With v2-sregTM, we obtain for hexagonal PdPt3 (0001) in P63/mmc (t_film = 4.6 Å) a work function φ of 5.52 eV. Calculations on a sheet of orthorhombic SnZrSe4 in Pmn21 (1L) with optB88-vdW yield a work function φ of 6.12 eV.